Computed values

PBEsol ΔSCF on r2SCAN+rVV10 geometries run on O-precovered Ru(0001) (0.25 ML, hcp sites, 2×2), surface Ru atom (bonded to 9 Ru, and to O of the adsorbate; 1.2 Å below the adsorbate-free surface's top heavy atom) beside intact adsorbed CO2, at a coverage of 0.99/nm² finished: E_B(Ru 3d5/2) (E_F = 0, calibrated to one experimental line) = 279.64 eV, ΔE_B(Ru 3d5/2) relative to the substrate line = -0.35 eV